{"formula": "tetragonal As4Cd2SiSn", "sg": "I-42m", "case": "+3.6% uniaxial strain along [100]", "xc": "hybrid DFT (HSE06)", "energy relative to the unstrained cell [meV/atom]": 5.445, "uniaxial stress, positive in tension [GPa]": 1.934}
{"formula": "tetragonal CuIr2Ta", "sg": "I4/mmm", "case": "-1.6% biaxial strain in the (001) plane", "xc": "BLYP", "density of states within about 0.2 eV of the Fermi level [states/eV per atom]": 0.571, "mean Fermi velocity [10⁵ m/s]": 5.201, "energy relative to the unstrained cell [meV/atom]": 4.853, "mean in-plane stress, positive in tension [GPa]": -3.151}